Simulation summary

At the r2SCAN level, a Ga atom (bonded to 4 O; 2.92 Å from the defect) at an O vacancy (charge +2; the missing O was bonded to 1 In, 1 Ga and 1 Zn; nearest metals Zn at 1.7 Å, In at 2.1 Å, Ga at 2.9 Å, Zn at 3.2 Å and Zn at 3.5 Å) in a-InGaZnO4 obtained at a quenching rate of 270 K ps⁻¹ (remark: not checked against measurements; a learned potential made the glass; includes a lasting rearrangement of the glass; without the cell's charged background, about 0.2 eV higher per unit of positive charge; with the core hole its sign may differ) shows an initial-state chemical shift of the Ga 1s binding energy from its mean in the defect-free film of 0.15 eV and a change in the atom's initial-state Ga 1s binding energy on introducing the defect of 0.49 eV.
At the HSE06-D3//r²SCAN+rVV10 level, OH adsorbed on amorphous SiO2 with 4.1 F per nm² (coverage 0.69 per nm², intact) (remark: not checked against measurements; one small patch, and a learned potential made the glass; the surface is metastable, as it has a lower form) shows an electronic adsorption energy ΔE_ads, exothermic negative of -0.23 eV.